Calculated properties

Compound  Space group  Case  Functional  E$_{vac}$ − E$_{CBM}$ [eV]
(010)-oriented MgCd$_2$O$_3$ surface  Cc, no. 9  15.6 Å film  TASK  3.31